First-principles data

1. a-Ga<sub>2</sub>O<sub>3</sub>, O atom (bonded to 3 Ga; 3.96 Å from the defect) at interstitial H (charge -1; as a hydroxyl; nearest metals Ga at 2.4 Å, Ga at 2.4 Å, Ga at 2.5 Å, Ga at 3.0 Å and Ga at 3.2 Å): HSE06 on r2SCAN geometries (remark: such values missed their lab check; a learned potential made the glass; metals trap two of the electrons) quadrupole coupling C_Q of ¹⁷O 5.67 MHz
2. amorphous Ga-Zn oxide (Ga:Zn = 2:1), Ga atom (neighbours O at 1.83, 1.85 and 1.86 Å; H at 1.59 Å; nearest metal Ga at 2.87 Å; 1.59 Å from the defect) at an O vacancy holding two H (charge +2; as one H on metal and a hydroxyl; the missing O was bonded to 2 Ga and 1 Zn; nearest metals Ga at 1.7 Å, Zn at 2.0 Å, Ga at 2.5 Å, Zn at 2.9 Å and Ga at 3.1 Å): LAK on r2SCAN geometries (remark: such values missed their lab check; a learned potential made the glass; includes a lasting rearrangement of the glass; the sign means little, as η is near 1) quadrupole coupling C_Q of ⁷¹Ga 9.8 MHz, field-gradient asymmetry η 0.91
3. hydroxylated monoclinic HfO2(-111), with 2.3 terminal OH and 2.3 bridging OH per nm², surface Hf atom (bonded to 6 O, and to F of the adsorbate; 1.6 Å below the adsorbate-free surface's top heavy atom) beside intact adsorbed SiMe3F, coverage 0.76 per nm²: PBEsol ΔSCF on r2SCAN+rVV10 geometries (remark: its lab check passed, but had no case like this; its calibration, in a metal, may not carry over; at best metastable, as a reacted form is lower; less sure for a transition metal in a compound) core-level Hf 4f7/2 binding energy (from the vacuum level of the adsorbate-free surface, calibrated to one measured line) 21.31 eV
4. InMe3 adsorbed on chlorinated α-Al2O3(0001), with 5.1 terminal Cl and 5.1 bridging OH per nm², coverage 0.73 per nm², reacted: split into InC2H6Cl (with Cl from the surface, on Cl) and CH3 (on Al), 1 In-C bond opened: rev-vdW-DF2//r2SCAN+rVV10 (remark: not checked against measurements; other products may be lower) reactive adsorption energy from the gas (negative if exothermic) -0.91 eV
5. decomposition of surface-bound H<sub>2</sub>O<sub>2</sub> to surface-bound OOH and H on Ir(111) with 2.9 coadsorbed CH<sub>2</sub>CHCH<sub>2</sub> per nm², 1.03 nm² cell: RPBE//rev-vdW-DF2 (remark: an adsorbed state may be short-lived) reverse activation barrier from the separately adsorbed products 0.78 eV
6. amorphous indium gallium zinc oxide with an atomic ratio of In:Ga:Zn = 10:1:1, In atom (bonded to 5 O; to 6 O without the defect; 2.17 Å from the defect) at an O vacancy (charge 0; the missing O was bonded to 3 In; nearest metals In at 2.1 Å, In at 2.2 Å, In at 2.8 Å, In at 3.6 Å and In at 3.6 Å): DFT (r2SCAN) (remark: such values missed their lab check, which had only other elements; a learned potential made the glass; it may ionize in a larger cell; includes a lasting rearrangement of the glass) quadrupole coupling C_Q of ¹¹⁵In 251 MHz, field-gradient asymmetry η 0.10
7. amorphous indium gallium zinc oxide with an atomic ratio of In:Ga:Zn = 1:4:1, O atom (of a hydroxyl; neighbours Ga at 1.84 Å (which has 4 O), Zn at 2.05 Å (4 O); H at 0.981 Å; 0.98 Å from the defect) at interstitial H (charge +1; as a hydroxyl; nearest metals Ga at 2.4 Å, Zn at 2.5 Å, Ga at 3.1 Å, Ga at 3.2 Å and Ga at 3.3 Å): r2SCAN with a full core hole (remark: such values missed their lab check; a learned potential made the glass; includes a lasting rearrangement of the glass) shift of the onset of the O K-edge absorption (relative to the same atom without the defect) 2.25 eV, shift of the centroid of the O K-edge absorption (relative to the same atom without the defect) 0.95 eV
8. near-surface outward diffusion of atomic B in the Si-terminated PtSi(011) slab, axes b < a < c, 1.3 B atoms/nm², from its most stable site up to 2.37 Å deep to that on the surface: BEEF-vdW on rescaled rev-vdW-DF2 geometries (remark: not checked against measurements; a host atom moved far off its site; a lower route may have been missed; the saddle leads to a state with a displaced host atom) overall barrier (without zero-point energy) 0.75 eV